- orthorhombic Au2P2Sn (Cmcm): DFT (r2SCAN) theoretical density 9.25 g/cm^3
- monoclinic Ga6Mg2Pt (C2/m): DFT (r2SCAN) theoretical density 6.99 g/cm^3
- orthorhombic Cu3MgO4 (Pmm2): DFT (r2SCAN) theoretical density 5.80 g/cm^3
- tetragonal AuNbPtTa (P4mm): DFT (r2SCAN) (remark: elastically unstable) theoretical density 16.1 g/cm^3
- SmNiO3 (Pnma): r2SCAN+U theoretical density 7.79 g/cm^3
- tetragonal DyGe2Pt2 (I4/mmm): DFT (r2SCAN) theoretical density 12.6 g/cm^3
- monoclinic C15H10CdO6 (P2/c): r2SCAN+rVV10 theoretical density 2.16 g/cm^3
- tetragonal Al3Hf4Mo (P4/mmm): DFT (r2SCAN) (remark: elastically unstable) theoretical density 9.98 g/cm^3
- MgV2O6 (P21): DFT (r2SCAN) theoretical density 3.66 g/cm^3
- CaIn2CrF6 (Pmmn): r2SCAN+U theoretical density 4.33 g/cm^3
- trigonal Nb2Se4Te2V (P3m1): r2SCAN+rVV10 theoretical density 6.12 g/cm^3
- orthorhombic AuBaSe2TeY (Cmcm): r2SCAN+rVV10 (remark: elastically unstable) theoretical density 6.80 g/cm^3
- rhombohedral LaNi3 (R-3m): DFT (r2SCAN) theoretical density 8.70 g/cm^3
- Nb6AlSb (Pm-3): DFT (r2SCAN) theoretical density 8.16 g/cm^3
- orthorhombic CaMnN3 (Cmcm): DFT (r2SCAN) theoretical density 3.61 g/cm^3
- tetragonal Al4Ba2SiZn3 (P-4m2): DFT (r2SCAN) theoretical density 4.56 g/cm^3
- La4Co3RuO12 (P-1): r2SCAN+U theoretical density 7.01 g/cm^3
- trigonal Cs2CuFeH6 (P-3m1): DFT (r2SCAN) theoretical density 4.11 g/cm^3
- Y2Cu4P5 (I4/mmm): DFT (r2SCAN) theoretical density 5.54 g/cm^3
- hexagonal AgCe3S7Si (P63): DFT (r2SCAN) theoretical density 4.79 g/cm^3
- rhombohedral FeLaO3: r2SCAN+U theoretical density 6.63 g/cm^3; vs experiment: FeLaO3 (orthorhombic, Pnma): density = 6.63 g/cm³
- orthorhombic Ge3SeTe2 (Pmmn): r2SCAN+rVV10 theoretical density 6.06 g/cm^3
- tetragonal Al3Ca2Ga5 (P-4m2): DFT (r2SCAN) theoretical density 4.17 g/cm^3
- NiAu2Bi4 (R-3m): r2SCAN+rVV10 theoretical density 12.3 g/cm^3
- monoclinic FeO15Sr5Ti4 (C2/m): r2SCAN+U theoretical density 5.17 g/cm^3
- monoclinic Bi4O11V2 (Cm): DFT (r2SCAN) theoretical density 7.20 g/cm^3
- hexagonal Al9MgMn (P63/mmc): DFT (r2SCAN) theoretical density 2.77 g/cm^3
- orthorhombic AlY2Zn3 (Fmmm): DFT (r2SCAN) theoretical density 5.45 g/cm^3
- orthorhombic CaCrF5 (Immm): r2SCAN+U theoretical density 3.06 g/cm^3
- rhombohedral MgO12S3Sn (R3c): DFT (r2SCAN) theoretical density 3.03 g/cm^3; vs experiment: MgO12S3Sn (rhombohedral): density = 3.2 g/cm³
- hexagonal BCo3YZn (P6/mmm): DFT (r2SCAN) theoretical density 7.44 g/cm^3
- monoclinic Ga3Y5 (C2/m): DFT (r2SCAN) theoretical density 5.17 g/cm^3